Computed values

α-cristobalite SiO2(101) with 4.9 single silanols per nm², band of the symmetric C-H stretch of CH3 bonded to Al (4 modes per cell) at the reacting site after the step O-SiMe3* + Al2Me6 → O-Al2Me5* + SiMe4 (earlier: SiMe3(NMe2) binds at O-H and loses NMe2 as HNMe2), 1.6 nm² cell by rev-vdW-DF2 (remark: the product may have lower forms) → mean length of the stretching bonds 1.105 Å
β-Si3N4(0001) with 6.0 NH2 and 6.0 NH per nm², band of the Si-N stretch of NH2 bonded to Si (mixed with the motion of the slab's own bonds; one mode per cell) at the reacting site before the step N-H* + B2H6 → N-B2H5* + H2, 1.5 nm² cell by r2SCAN+rVV10 → mean length of the stretching bonds 1.728 Å, Cartesian force constant between the bond's two atoms (along the bond) 20.2 eV/Å², share of the named motion in the band 79 %